First-principles data

Compound, Symmetry, Case, Theory, Remark, Result
clean copper (111) surface, -, "(cyclopentadienyl)tris(dimethylamido)hafnium adsorbed on a full inhibitor layer of 1-octanethiol (bound by OctSH → C8H17S* + ½ H2; 6.1 per nm²), lateral cell area: 1.48 nm²", rev-vdW-DF2//r2SCAN+rVV10, not checked against measurements, ΔE_ads for the molecularly adsorbed state (negative = stable) -0.46 eV
gaseous Si(nPr)Cl2, -, name: dichloro(propyl)silicon, r2SCAN-D4//ωB97X-D3(BJ), this method's mean absolute error is over its lab check's limit, EA (adiabatic) 1.99 eV
α-gallia, -, Ti interstitial, DD-RSH-CAM, the guest may have taken a host atom's site, "nearest-neighbour distance d_NN of Ti (neighbour: O), charge +4 1.81 Å"
SiO2 on Si0.75Ge0.25(001) strained to Si, -, "Si dangling bond (backed by two Si and one Ge, a centre of the Pb family) near the interface, 0.9 Å into the Si0.75Ge0.25 from interface 1", HSE06, one site in one model; one charge is only metastable; this method failed its lab check on Si and SiC, "trap energy E_T − E_V for the +1/0 transition, with respect to the Si0.75Ge0.25 valence band -0.21 eV; distance below the Si0.75Ge0.25 CBM of the Fermi level at which charge states +1 and 0 have equal formation energy 1.12 eV; thermodynamic charge-state transition energy (+1/0) measured from the valence band top of amorphous SiO2 3.54 eV; depth of the (+1/0) defect level below the conduction band edge of amorphous SiO2 3.94 eV"
Ti substituting for Si at the metastable form of the coincidence interface of C54 TiSi2(001) with N-terminated wurtzite AlN(000-1), -, "one antisite atom in 0.79 nm², cells matched 4:9 at the surfaces, in-plane twist 0.1°, AlN strains 2.5% and 1.9%, abc setting ordered shortest to longest", RPBE, "the same calculation in r2SCAN missed its lab check; an idealized interface, with no sites tried inside the AlN; the clean interface may be only metastable; the fracture surfaces are metastable; the conductor would break within itself first; includes a transfer of charge that parted faces wouldn't have", Rice–Wang change in the work of separation per antisite atom on the AlN fracture surface (negative if embrittling) -3.62 eV
polar o-phase (Pca21) Hf0.5Zr0.5O2 (111) film with 2 layers of metal ions and vacuum on both sides, -, "polarization along c, alternating Hf and Zr planes, 1×2 supercell, 1 O²⁻ moved from the negative to the positive surface per 91 Å² cell", r2SCAN+rVV10, not checked against measurements; it may have no barrier to the lower form; only metastable, "cation interlayer distance d_1,2, counted from the positive polar face 2.958 Å"
decomposition of adsorbed Al(C2H5)3Cl to adsorbed Al(C2H5)2Cl and adsorbed C2H5 on Al/Sc-terminated Al3Sc(111), -, -, harmonic transition-state theory on rev-vdW-DF2, this method missed its lab check on barriers, "log10 k_fwd (s⁻¹) at 200 °C 8.1; log10 k_fwd (s⁻¹) at 300 °C 8.8; log10 k_fwd (s⁻¹) at 400 °C 9.4; log10(k_rev/s⁻¹) at 300 °C, per site at unit coverages 3.0"
splitting of chemisorbed SiFI2 into adsorbed SiFI and an iodine adatom on Si-terminated WSi2(112) with the tetragonal structure, -, -, rev-vdW-DF2, not checked against measurements; the surface itself rearranges, "reaction energy E_rxn, non-interacting separate adsorbates -0.34 eV"
Ruddlesden-Popper-type Sr2ZrO4, -, "(001) film at -2% biaxial strain, space group Pbca, the ideal Ruddlesden-Popper cell's axes a ≤ b, single domain at 0 K and fixed strain", PBEsol, not checked against measurements, average static dielectric constant 24.9; zero-frequency dielectric constant for E ⊥ film plane 15.1; zero-frequency relative permittivity along a 29.7; static permittivity in the b direction 29.7; total (ionic + electronic) dielectric constant in the c direction 15.1
gas-phase reaction Ga(nPr)Cl2 → GaHCl2 + propene, -, -, r2SCAN-D4//PBE0-D3(BJ), not checked against measurements, enthalpy of reaction at 298 K 120.3 kJ/mol
splitting of chemisorbed MoOCl2 into adsorbed MoCl2 and an oxygen adatom on Si-terminated MoSi2(112) with the tetragonal structure, -, -, optB88-vdW//rev-vdW-DF2, the same calculation in rev-vdW-DF2 missed its lab check, reaction barrier measured from the adsorbed reactant 0.28 eV
α-trisilicon tetranitride, #159, "substitutional Ga on the Si site, 6c site, 4 nitrogen neighbours, average distance 1.73 Å, chemical potentials fixed at the pure-element values", rev-vdW-DF2 with HSE06 band edges, not checked against measurements, midgap formation energy 1.76 eV; thermodynamically stable charge state at E_F = E_VBM + E_g/2 -1 e
reaction GaCl3(CO)(g) + e⁻ → GaCl2(CO)⁺(g) + Cl⁻(g) + e⁻, -, -, B2GP-PLYP-D3(BJ)//ωB97X-D3(BJ), not checked against measurements, thermochemical threshold E_th(0 K) 8.18 eV
(10-10)-oriented 180° domain wall in Al0.741Mg0.130Ti0.130N with the wurtzite structure, -, "zigzag inversion domain wall IDB*, one random distribution of the alloying elements, 216 sites in the model", r2SCAN+rVV10, not checked against measurements, wall energy 191 mJ/m²; mean barrier for sideways motion of the flat domain wall by one step 368 mJ/m²
the reaction CH2CH* → C2H2* + H* on Si-terminated NiSi2(111), -, -, rev-vdW-DF2, -, "C-H separation at the saddle point for the dissociating bond 1.81 Å; magnitude of the imaginary frequency at the transition state in the rigid-slab approximation 916 1/cm; q_ads(TS), net Bader charge -1.69 e; ZPE correction to the forward barrier -0.18 eV"
amorphous SiO2 with 4.1 OH/nm², -, "reaction APTES → C9H22NO3Si* + H* (by N-H scission, opening one of the surface's Si-O bonds; APTES = (3-aminopropyl)triethoxysilane), 1.45 nm² periodic slab, gas held at 10 Pa", transition-state theory on optB88-vdW//r2SCAN+rVV10, "r2SCAN+rVV10 missed its lab check on sticking probabilities; a lower path may exist; one patch of a glass that a learned potential made; the product can fall back, so it assumes a further step that takes 1 s; the slab has a lower form; with estimated vibrations", "log10(r_net / s⁻¹) per site at 150 °C, competing reactions neglected -6.7; log10(r_net / s⁻¹) per site at 250 °C, competing reactions neglected -5.5; log10(r_net / s⁻¹) per site at 350 °C, competing reactions neglected -6.5; log10(r_net / s⁻¹) per site at 450 °C, competing reactions neglected -8.0"
two-atom system of uncharged Ar and K in free space, -, "state: lowest found, energy reference: free atoms", scalar-relativistic ωB97M-V, not checked against measurements, pair potential V(r) at r = 1 Å 96.30 eV; pair potential V(r) at r = 1.1 Å 67.56 eV; pair potential V(r) at r = 1.2 Å 49.77 eV; pair potential V(r) at r = 1.3 Å 37.74 eV; pair potential V(r) at r = 1.4 Å 27.87 eV; pair potential V(r) at r = 1.5 Å 20.52 eV
interstitial N atom located within the sheet of suspended monolayer MoSi2N4, -, -, HSE06, "the same atoms are lower as another defect; such sites, shapes and spins missed their lab check", "M_tot (spin only, q = +1) 0.0 μ_B; M_tot (spin only, q = 0) 1 μ_B; M_tot (spin only, q = -1) 0.0 μ_B"
tetragonal titanium trialuminide, #139, "D0_22 structure, 0.2 at.% excess Al", PBEsol + transition-state theory with r2SCAN vibrations, the same calculation in r2SCAN missed its lab check on diffusion in compounds, "in-plane (basal) diffusion activation energy Q at 300 °C for net transport of entire formula units (not tracer diffusion) 3.24 eV; log10[D_f.u. (cm² s⁻¹)] for net mass transport, not tracer diffusion, at 100 °C, ⊥ c -45.3; log10[D_f.u. (cm² s⁻¹)] for net mass transport, not tracer diffusion, at 300 °C, ⊥ c -30.1; log10[D_f.u. (cm² s⁻¹)] for net mass transport, not tracer diffusion, at 400 °C, ⊥ c -25.8"
aluminium antimonide, -, "substitutional Ge on the Sb site, q = -1, n_def = 1 × 10²⁰ cm⁻³, no scattering by free carriers", r2SCAN + T-matrix and Boltzmann transport, this method missed its lab check on dopants that give free carriers; the defect's scattering is probably a little low, "lattice thermal conductivity (T = 300 K, boundary mean free path Λ_b = 20 nm) 5.42 W/m-K; lattice thermal conductivity (T = 300 K, boundary mean free path Λ_b = 100 nm) 13.5 W/m-K; lattice thermal conductivity (T = 300 K, boundary mean free path Λ_b = 1000 nm) 27.6 W/m-K"
Nb(CH3)2Cl_ads → Nb(CH3)2_ads + Cl_ads on silicon-terminated NbSi2(10-12), -, -, harmonic transition-state theory on r2SCAN+rVV10//rev-vdW-DF2, the same calculation in rev-vdW-DF2 missed its lab check on barriers; the surface itself rearranges, log10 k_fwd (s⁻¹) at 200 °C 4.6; log10 k_fwd (s⁻¹) at 300 °C 6.2; log10 k_fwd (s⁻¹) at 400 °C 7.3
polar orthorhombic (Pca21) ZrO2 with Ta on 12.5% of the cation sites and N on 6.25% of the anion sites, -, "stress-free, one quasi-random Zr28Ta4O60N4 cell, lowest unconstrained path found for polarization reversal in 32 formula units", PBEsol, not checked against measurements, polarization reversal barrier 42.9 meV per formula unit
an adlayer of atomic F on Si-terminated C49-TiSi2(021) (axes a < c < b), -, 1.36 nm² cell, rev-vdW-DF2, the surface itself rearranges, "eΦ at an adsorbate coverage of 9.6 per nm² 5.92 eV; adsorbate Bader charge, averaged over the adlayer, at 9.6 adsorbates/nm² -0.85 e; eΦ at an adsorbate coverage of 11.1 per nm² 5.81 eV; adsorbate Bader charge, averaged over the adlayer, at 11.1 adsorbates/nm² -0.85 e"
adsorbate-free Mo(110), -, "Ru atom (bonded to 8 C, and to Mo of the surface) of intact adsorbed RuCpEt(CO)2, adsorbate coverage of 0.89 per nm²", PBEsol ΔSCF on r2SCAN+rVV10 geometries, "its lab check passed, but had no case like this; its calibration, in a metal, may not carry over; less sure for a transition metal in a compound", Fermi-referenced Ru 3d5/2 XPS binding energy calibrated to a single measured peak 280.50 eV